[r²SCAN] Ba₂GaSnTaON₂ (P4/nmm): formation energy per atom = -1.38 eV atom⁻¹
[r²SCAN+rVV10] Sb₂SBr₄ (P1): formation energy per atom = -0.58 eV atom⁻¹